Q: What does ωB97M-V//r2SCAN+rVV10 give for the reaction Al* + F* + Hdmae(g) → Al(dmae)* + HF(g) (dmae = 2-dimethylaminoethoxide) at a top Al atom (originally bonded to 6 F) on α-AlF3(01-12) at its sixfold site (1.92 nm² cell) (remark: not checked against measurements)?
A: The reaction energy for uptake of the ligand is -1.00 eV.

Task: estimate the harmonic transition-state theory on r2SCAN+rVV10//rev-vdW-DF2 result for RuO(chd)* → RuO* + chd* on the Ru(0001) surface (chd: 1,3-cyclohexadiene) (remark: the same calculation in rev-vdW-DF2 missed its lab check on barriers; the barrier may be too low, as DFT didn't follow the whole path).
Answer: lg(k$_{rev}$/s⁻¹) at 300 °C, site-normalised, unit coverages 6.0

Task: estimate the rev-vdW-DF2 result for Ir(C$_{2}$H$_{4}$)(acac) adsorbed on the Ir(100) surface (acac: acetylacetonate).
Answer: Bader net charge Q$_{ads}$ -0.53 e, adsorption-induced work function change at a coverage of one adsorbate per 1.86 nm² -0.88 eV and ω$_{max}$ of the adsorbate (harmonic) 3100 cm-1

Q: What does RPBE on r2SCAN geometries give for Ga on Ir's site in amorphous Ir45Ta55 (mean over sites) (remark: not checked against measurements; a learned potential made the glass; only 2 sites gave a value; sites were chosen for an easy hop of the host's atom)?
A: The E$_{bind}$ to an adjacent Ir vacancy (> 0 for attraction) is -0.07 eV and the vacancy exchange barrier with a neighboring Ir vacancy is 0.71 eV.

Q: What does rev-vdW-DF2//r2SCAN+rVV10 give for the reaction HF(g) → HF(surface, split or whole) on MgO(111) after fluorination, with 13.1 bridging F/nm², plus 8.7 HF/nm² adsorbed (0.92 nm² surface cell) (remark: not checked against measurements; a rebuilt layer, which a real surface needn't reach)?
A: The mean energy change of the reaction on going from zero to this coverage is -1.23 eV and the ΔE$_{r}$ averaged over the coverage interval starting at 6.6 nm⁻² and ending at this coverage is -1.36 eV.

Q: What does r²SCAN give for Mg on Hf's site in a stack of monoclinic HfO2(010) between Mo(110) electrodes with 5.6 more O per nm² (10.6 Å from the electrode's outer plane at interface 2, in the monoclinic HfO2, at a site bonded to 7 O, 9.4×10¹³ per cm²) (remark: one site in one model; includes a wider rearrangement of the stack; a lone defect's would differ; not checked against measurements)?
A: The E$_{f}$(E$_{F}$ = E$_{F}$,electrode) relative to hcp Mg and hcp Hf is 2.26 eV.

Q: What does HSE06+D3(BJ)//r2SCAN+rVV10 give for an isolated Ni adatom on monolayer-H-covered diamond(111), one H bonded to each top C atom (remark: the same calculation in r2SCAN+rVV10 missed its lab check on metal adatoms; it has partly or wholly broken a bond of the surface)?
A: The adsorption energy referenced to the isolated gas-phase atom (negative if bound) is -0.265 eV.

Task: estimate the r²SCAN result for Li on Al's site next to Zn on Al's site in wurtzite AlN (space group P63mc) (in its lowest form at each charge) (remark: the spin is unsure; not checked against measurements).
Answer: defect relaxation volume for q = 0 7.3 Å³, strain derivative of the formation energy in charge state 0 under tensile biaxial strain in the (001) plane -189 meV/%, rate of change of the formation energy with uniaxial-stress tensile strain along [100], q = 0, lowest value over orientations -69 meV/% and maximum ∂E$_{form}$/∂ε over orientations, uniaxial tension along [100] with lateral relaxation, charge state 0 -64 meV/%